In3Al2BP6 [P3m1], at 3 GPa / r²SCAN (remark: doubtful: the gap is so narrow that the bands may be crossed or inverted) / calculated energy band gap: 0.10 eV
orthorhombic Nb2MoO8 [Cmm2, orthorhombic], +3% biaxial strain in (001), no Poisson relaxation / r²SCAN / calculated energy band gap: 1.45 eV
cubic NaAg2AlF6 [Fm-3m, cubic] / MS-B86bl / electron effective mass m*: 0.50 mₑ
cubic TaNiGa [F-43m, cubic] / HSE06 (remark: doubtful: it includes the strain energy of another functional's geometry) / enthalpy of formation: -0.39 eV atom⁻¹
Mo2Ag2CoAl3 [P4mm] / r²SCAN / N(E) within ~0.2 eV of EF: 0.423 states/eV per atom / spin polarization near EF: -6.39 % / VRH shear modulus G: 58.43 GPa / E_Hill: 155.3 GPa / C11: 203.2 GPa / C12: 178.5 GPa
monoclinic Ag2HgSnS3Se [Cm, monoclinic] / MS0 (remark: doubtful: so small a gap may close between the k-points) / onset of the high-absorption region (α ≥ 10/μm): 1.595 eV / optical reflectance for 589 nm light: 24.84 % / refractive index n (λ = 589 nm): 2.741 / extinction coefficient k at 589 nm: 0.770 / refractive index n (λ = 193 nm): 2.164 / extinction coefficient k at 193 nm: 1.575
tetragonal Mn2Fe5Pd [P4mm, tetragonal] / PBEsol / N(E) within ~0.2 eV of EF: 1.133 states/eV per atom / spin polarization near EF: 17.64 % / largest on-site spin moment: 2.848 μ_B
orthorhombic Cd2Hg3S2Te3 [Imm2, orthorhombic], at 6 GPa / GAM / N(E) within ~0.2 eV of EF: 0.358 states/eV per atom